First-principles data

formula	symmetry	method	result
Sr3Ta6Si4O26	P-62m	hybrid DFT (HSE06)	calculated least direct gap 4.75 eV; calculated band gap with spin-orbit coupling 4.72 eV; calculated least direct gap with spin-orbit coupling 4.72 eV
C<sub>10</sub>H<sub>8</sub>BiCl<sub>3</sub>N<sub>2</sub>	P-1	r2SCAN+rVV10	electron mass (at 13° from [110]) 1.7 m_e; electron mass (at 13° from [1−1−1]) 3.2 m_e; electron mass (at 8° from [01−1]) 5.5 m_e